{"compound": "elemental ruthenium", "space_group": "P63/mmc", "system": "magnesium on the ruthenium site at the prism-plane a-type edge dislocation, Burgers vector b = 1/3⟨11-20⟩, dislocation line ∥ [0001], glide plane (1-100), defect spacing along the line 8.5 Å", "method": "r²SCAN on PBEsol geometries", "remark": "this method missed its lab check in other metals", "defect–dislocation binding energy, positive for attraction [eV]": 1.88}
{"compound": "a-SiO2 with a surface OH coverage of 4.1 per nm²", "system": "reaction Mo(CO)6 → Mo(CO)5* + CO at a full inhibitor layer of butanoic acid (bound by nPrCOOH + OH* → C4H7O2* + H2O; 3.4 per nm²), less one molecule per cell,, 1.45 nm² periodic slab model", "method": "optB88-vdW//r²SCAN+rVV10", "remark": "not checked against measurements; one patch of a glass that a learned potential made; the slab has a lower form", "ΔE_TS (vs. separated reactants) [eV]": 0.31, "E_a from the adsorbed state [eV]": 1.20, "ΔE_TS, inhibited minus uninhibited surface, each at its best site [eV]": 0.17, "final-state energy with products adsorbed, relative to reactants at infinite separation [eV]": -0.27, "energy of the separated products relative to the separated reactants [eV]": -0.08}
{"compound": "gas-phase dissociation i-C3F7 → CF3CCF3 + F", "system": "parent molecule: heptafluoroisopropyl radical", "method": "PBE0-D3(BJ)//ωB97X-D3(BJ)", "remark": "not checked against measurements", "bond dissociation energy at 0 K [eV]": 5.07}
{"compound": "gaseous CH2FCHF", "system": "name: 1,2-difluoroethyl radical", "method": "binary-encounter-Bethe (BEB) theory on Hartree-Fock orbitals with an ωB97M-V threshold", "remark": "not checked against measurements", "total cross section for ionization by electron impact at 10 eV [Å²]": 0.0324, "total cross section for ionization by electron impact at 12 eV [Å²]": 0.148, "total cross section for ionization by electron impact at 15 eV [Å²]": 0.326, "total cross section for ionization by electron impact at 20 eV [Å²]": 1.03, "total cross section for ionization by electron impact at 30 eV [Å²]": 2.92, "total cross section for ionization by electron impact at 50 eV [Å²]": 5.03}
{"compound": "hydroxylated (111) surface of MgO with a bridging OH coverage of 13.1 nm⁻²", "system": "surface O atom (bonded to 3 Mg, and to Mg of the adsorbate; 0.1 Å above the adsorbate-free surface's top heavy atom; one of 2 alike) beside the adsorbed product of the step O-H* + O-Mg(C5H5)* → (O)2Mg* + CpH (earlier: MgCp2 binds at O-H and loses Cp as CpH), adsorbed at a surface density of 1.09 × 10¹⁴ per cm²", "method": "r²SCAN ΔSCF on r²SCAN+rVV10 geometries", "remark": "its lab check passed, but had no case like this; the product may have lower forms", "binding energy E_b of the oxygen 1s level with respect to the vacuum level of the surface without adsorbates (calibrated to one measured line) [eV]": 531.66, "binding energy offset of the oxygen 1s photoemission peak from the substrate's own peak [eV]": -0.57, "initial-state O 1s chemical shift referenced to the substrate signal [eV]": -0.53, "final-state relaxation term in BE(O 1s) − BE(substrate O 1s) [eV]": -0.04}
{"compound": "AlN (wurtzite), Zn content 8.33% and Ti content 8.33% of cation sites", "system": "(0001) film, in-plane biaxial strain +3%, a single quasi-random Al40Zn4Ti4N48 configuration", "method": "PBEsol", "remark": "not checked against measurements", "c-axis longitudinal acoustic velocity with piezoelectric stiffening [km s⁻¹]": 8.93}
{"compound": "CsCl-type LuCd", "space_group": "Pm-3m", "system": "r2SCAN structure", "method": "r2SCAN", "ρ₀λ figure of merit in the constant-mean-free-path approximation [×10⁻¹⁶ Ω m²]": 12.1}
{"compound": "butanal adsorbed on bare TiN(100)", "system": "molecular adsorption, coverage 0.86 nm⁻²", "method": "vdW-DF2", "remark": "the same calculation in r2SCAN+rVV10 missed its lab check", "adsorbate binding energy E_b (more negative = stronger binding) [eV]": -1.17}
{"compound": "Cl on As's site in free-standing monolayer arsenene (buckled honeycomb)", "method": "rev-vdW-DF2", "remark": "depends on the cell's size; the same atoms are lower as another defect; not checked against measurements", "neutral defect formation energy referenced to Cl2 gas and solid As [eV]": 0.17, "formation energy when neutral (with As from the monolayer itself and the rest from the elements) [eV]": 0.29}
{"compound": "initially clean Ir(111) after adsorption of 23.6 F atoms per nm²", "system": "in-plane supercell area: 0.76 nm2", "method": "RPBE//r²SCAN+rVV10", "remark": "a rebuilt layer, which a real surface needn't reach; r2SCAN+rVV10 missed its lab check on level shifts", "work function Φ [eV]": 7.75, "ΔΦ relative to the unmodified surface [eV]": 2.39}
{"compound": "a-InGaZnO4 at a low density of 5.53 g/cm³", "system": "O atom (neighbours Ga at 1.85 Å (which has 4 O), Zn at 2.00 Å (4 O), In at 2.06 Å (4 O); 2.88 Å from the defect) at interstitial H (charge -1; as H on metal; nearest metals Zn at 1.7 Å, In at 1.9 Å, Ga at 3.1 Å, Ga at 3.4 Å and Zn at 3.4 Å)", "method": "HSE06 ΔSCF on r²SCAN geometries", "remark": "not checked against measurements; a learned potential made the glass; usually not the lowest form at this charge; without the cell's charged background, about 0.2 eV higher per unit of positive charge", "oxygen 1s core-level binding energy minus its mean value in the film without defects [eV]": -0.53}
{"compound": "W (110), bare", "system": "methoxo(methyl)bis(methylcyclopentadienyl)hafnium adsorbed on a full inhibitor layer of butanethiol (bound by BuSH → C4H9* + S* + ½ H2; 2.7 per nm²), A = 1.48 nm², P = 10 Pa", "method": "transition-state theory on optB88-vdW//r²SCAN+rVV10", "remark": "not checked against measurements; with estimated vibrations", "log10 θ_mol,eq (fractional, non-reactive) at 250 °C": -4.9}
{"compound": "(0001)-oriented α-Al2O3 with a hydroxylated surface (15.3 bridging OH sites/nm²)", "system": "band of the antisymmetric Mo-F stretch of F bonded to Mo (4 modes per cell) at the reacting site before the step O-MoF5* + H2O → O-MoF4(OH)* + HF (earlier: MoF6 binds at O-H and loses F as HF), slab model with a cell area of 1.4 nm²", "method": "r²SCAN+rVV10", "remark": "not checked against measurements; less sure, as it couples to atoms that were held", "infrared intensity I_⊥ (per cell, field perpendicular to the surface plane) [km/mol]": 33}
{"compound": "acac adsorbed on Mo(321)", "system": "acac: acetylacetonate", "method": "r²SCAN+rVV10//rev-vdW-DF2", "remark": "the same calculation in rev-vdW-DF2 missed its lab check", "formation energy relative to CH4(g), H2O(g) and H2(g) [eV]": 2.22}
{"compound": "Mo in place of one Co atom in the top plane of the ferromagnetic Co(0001) surface", "method": "rev-vdW-DF2", "perpendicular height of molybdenum measured from the outermost atoms of the clean surface [angstrom]": 0.05, "off-site displacement of Mo [angstrom]": 0.05, "nearest-neighbor Mo–Co distance [angstrom]": 2.46, "net Bader charge of Mo [e]": 0.49, "change in the slab's magnetic moment [μB]": -5.2, "maximum displacement of the host atoms [angstrom]": 0.04}
{"compound": "gaseous RuFCl3", "system": "name: trichlorofluororuthenium", "method": "binary-encounter-Bethe (BEB) theory on Hartree-Fock orbitals with an ωB97M-V threshold", "remark": "not checked against measurements; Hartree-Fock's electronic state may differ from DFT's; a ground state's spin is unsure", "total cross section for ionization by electron impact at 100 eV [Å²]": 13.6, "total cross section for ionization by electron impact at 200 eV [Å²]": 11.1, "total cross section for ionization by electron impact at 500 eV [Å²]": 6.70, "total cross section for ionization by electron impact at 1000 eV [Å²]": 4.11}
{"compound": "the reaction RuCl2(CO)3* + AlH2* → RuCl(CO)3* + AlH2Cl* on Al-terminated RuAl(100)", "method": "optB88-vdW//rev-vdW-DF2", "remark": "the same calculation in rev-vdW-DF2 missed its lab check; only an estimate, as no saddle converged", "activation barrier with respect to the separately adsorbed reactants [eV]": 0.69}
{"compound": "fluorite-type cobalt disilicide", "system": "migration of the Mo_Co–V_Co pair, path: the lowest for long-range travel", "method": "PBEsol", "remark": "not checked against measurements", "migration energy barrier [eV]": 2.57, "volume of migration, defined as +∂E_m/∂p [Å^3]": 5.0, "dE_m/dε for in-plane biaxial strain, (001) plane (ε > 0 in tension, min. over orientations) [meV/%]": -157, "highest slope of migration energy vs. tensile biaxial strain in the (001) plane among hop orientations [meV/%]": 98, "min. dE_m/dε over orientations (uniaxial stress ∥ [100], tensile ε > 0) [meV/%]": -104, "max. dE_m/dε over orientations (uniaxial stress ∥ [100], tensile ε > 0) [meV/%]": 53}
{"compound": "CuAu-ordered Ga0.5Al0.5As", "system": "F interstitial, chemically ordered alloy", "method": "r²SCAN with HSE06 band edges", "remark": "a lower state may be missing", "(+1/-1) thermodynamic transition level above the valence band edge [eV]": 0.15, "(+1/-1) thermodynamic transition level below the conduction band edge [eV]": 1.70}
{"compound": "the aqueous cleavage of the Ge-Si bond of GeH2(SiH3)-SiH3 (a cluster model of SiGe) by F⁻", "system": "3 further explicit waters, etchant at 1 mol/L, direct path with no adduct", "method": "ωB97M-V/C-PCM//B3LYP-D4", "remark": "this method missed its lab check; ωB97M-V's barriers for Ge and SiGe are far above those from measured etch rates", "Gibbs energy of activation at 25 °C taken as the largest increase from the reactants or any preceding minimum [kJ mol⁻¹]": 164.7, "log10(k_Eyring/s⁻¹) per bond at 25 °C with 1 mol/L etchant": -16.1}
{"compound": "amorphous In-Ga-Zn oxide (In:Ga:Zn = 10:1:1)", "system": "Ga atom (bonded to 4 O at 1.81 to 1.87 Å), defect-free, quenched sample 4", "method": "r²SCAN with semicore states", "remark": "such values missed their lab check; a learned potential made the glass", "C_Q(⁷¹Ga) [MHz]": 9.3}
{"compound": "HfO2", "space_group": "Pca21", "system": "As on O's site, on the 4a site with 3 Hf + 1 O neighbours at a mean 2.21 Å", "method": "G₀W₀@r²SCAN + r²SCAN relaxation energies", "remark": "a charge may not be stable; the host's gap may be too narrow; not converged with the cell's size; not checked against measurements", "(+1/0) thermodynamic transition level above the valence band edge [eV]": 3.44, "(0/-1) thermodynamic transition level above the valence band edge [eV]": 3.44}
{"compound": "CH2C(O)CHCHCHCH adsorbed on Rh(111)", "method": "rev-vdW-DF2", "sum of net atomic Bader charges over the adsorbate [e]": -0.67, "ΔΦ (after minus before adsorption) at one adsorbate per 1.01 nm² [eV]": -0.73, "top harmonic vibrational frequency of the adsorbed species [cm⁻¹]": 3054}
{"compound": "γ-indium(II) selenide", "system": "Cl interstitial", "method": "DD-RSH-CAM", "shortest Cl–In separation, defect charge +1 [angstrom]": 2.48, "shortest Cl–In separation, defect charge -1 [angstrom]": 2.80}
{"compound": "Y-doped polar orthorhombic Hf0.5Zr0.5O2 (Pca2₁) with Y on 6.25% of cation sites and charge-compensating vacancies on 1.56% of O sites", "system": "(001) film, in-plane biaxial strain -1%, a single quasi-random Hf15Zr15Y2O63 configuration", "method": "LDA", "remark": "not checked against measurements", "lattice constant a [angstrom]": 5.155, "b lattice parameter [angstrom]": 4.962, "unit-cell dimension along the c axis [angstrom]": 5.079}
{"compound": "Sc-doped polar orthorhombic HfO2 (Pca2₁) with Sc on 6.25% of cation sites and charge-compensating vacancies on 1.56% of O sites", "system": "(001) film, in-plane biaxial strain -3%, a single quasi-random Hf30Sc2O63 configuration", "method": "r²SCAN+rVV10", "V per cation [Å^3]": 31.82, "mean polar shift of the anions from ideal fluorite positions [angstrom]": 0.291, "mean biaxial stress (tension positive) [GPa]": -15.8}
{"compound": "amorphous HfO2 on amorphous SiO2", "system": "O atom (bonded to 3 Hf at 2.07 to 2.31 Å and 1 Ti at 2.67 Å; bonded to the added Ti; 1.6 Å into the amorphous HfO2 from the interface) at Ti on Hf's site (charge -4; spin moment 2 μB; at the interface) in a stack", "method": "HSE06 ΔSCF", "remark": "atoms' shifts narrowly missed their lab check; one small model of the interface; the mean of any spin-split line; includes a wider rearrangement of the stack; atoms move off their sites", "O 1s core-level shift relative to the same atom in the defect-free structure [eV]": -2.35}
{"compound": "non-crystalline Si3N4 with 4.3 surface NH2 and 4.3 surface NH per square nanometer", "system": "reaction C5H9O2* + H2 → tBuCOOH + H* at a full inhibitor layer of pivalic acid (bound by tBuCOOH + NH2* → C5H9O2* + NH3; 3.4 per nm²), A = 1.16 nm², P = 10 Pa", "method": "transition-state theory on r²SCAN+rVV10", "remark": "this method missed its lab check on layers' densities and losses; a higher saddle may lie on the way; its edge-sharing tetrahedra may be unusually reactive; one patch of a glass that a learned potential made; the slab has a lower form", "log10 k_r (reverse reaction, k_r in s⁻¹) at 250 °C": -3.3, "log10 of the reaction probability at 250 °C": -21.5}
{"compound": "gas-phase dissociation BH3(PMe3) → BH2(PMe3) + H", "method": "B2GP-PLYP-D3(BJ)//ωB97X-D3(BJ)", "remark": "not checked against measurements", "bond dissociation energy at 0 K [eV]": 3.86}
{"compound": "isolated neutral Zr–Tl atom pair", "system": "lowest state found, E(AB) − E(A) − E(B)", "method": "scalar-relativistic LDA", "remark": "not checked against measurements", "energy relative to the separated atoms at R = 0.35 Å [eV]": 10854.6, "energy relative to the separated atoms at R = 0.4 Å [eV]": 7474.2, "energy relative to the separated atoms at R = 0.45 Å [eV]": 5228.1, "energy relative to the separated atoms at R = 0.5 Å [eV]": 3729.8, "energy relative to the separated atoms at R = 0.6 Å [eV]": 2045.2, "energy relative to the separated atoms at R = 0.7 Å [eV]": 1198.0}
{"compound": "GaN(10-10), starting from the clean surface, with 2.0 N per nm² each exchanged for 3 Cl", "system": "reaction N(surface) + 3/2 Cl2(g) → 3 Cl(surface) + 1/2 N2(g), in-plane supercell area: 0.99 nm2", "method": "rev-vdW-DF2//r²SCAN+rVV10", "remark": "not checked against measurements", "average reaction energy from zero to this coverage [eV]": -5.65}
{"compound": "gaseous RuCl2(OH)⁻", "system": "quintet, anion of: dichloro(hydroxo)ruthenium", "method": "ωB97X-D3(BJ)", "minimum center–ligand bond length r(Ru–Cl) [angstrom]": 2.359, "longest Ru–Cl distance from the central atom to a ligand [angstrom]": 2.385, "Ru–O distance [angstrom]": 1.995, "Cl–Ru–Cl angle [deg]": 121, "smallest chlorine–ruthenium–oxygen angle [deg]": 113, "maximum Cl–Ru–O valence angle [deg]": 126}